Computed values

[transition-state theory on r2SCAN+rVV10 (no better than guessing on published processes)] clean Cu(111) vs. amorphous HfO2 with 6.7 OH/nm², initial uptake of MoO2Cl2 after the inhibitor pyridine (100 Pa; a full layer wherever it stays), under 10 Pa of precursor (remark: this method missed its lab check on sticking probabilities; first steps on ideal surfaces, not a film's selectivity; one patch of a glass that a learned potential made; the limits are for a further step that takes 1 s or no time; this approach missed its lab check on selectivity): log10 uptake-rate ratio, Cu(111) over HfO2, at 250 °C (lower bound) = -11.1, log10 uptake-rate ratio, Cu(111) over HfO2, at 400 °C (lower bound) = -3.3, log10 uptake-rate ratio, Cu(111) over HfO2, at 550 °C (lower bound) = -5.7, upper bound on log10 of the uptake-rate ratio, Cu(111) to HfO2, at 250 °C = -8.2, upper bound on log10 of the uptake-rate ratio, Cu(111) to HfO2, at 400 °C = 0.0, upper bound on log10 of the uptake-rate ratio, Cu(111) to HfO2, at 550 °C = 0.0